Simulation summary

| Compound | Space group | System | Method | Result |
|---|---|---|---|---|
| SiGe5N8 | I-4 | - | DFT-PBE | cell length a 6.830 Å; c-axis length 6.768 Å |
| RbBe$_2$BO$_3$F$_2$ | #155 | neutral B vacancy, 36-site supercell, all Δμ = 0 relative to the elemental phases | r2SCAN+D3(BJ) | formation energy E$_f$ 12.22 eV |
| WMoS$_2$Se$_2$ | #156 | neutral Se vacancy (next to 3 W), 24-atom simulation cell | PBE+D3(BJ) | mean outward displacement of first-shell atoms from the defect site -0.064 Å; largest displacement of a host atom 0.079 Å |
| InGaSeTe | #160 | 2D sheet, 2-layer | HSE06@PBE | computed E$_{gap}$ 0.87 eV |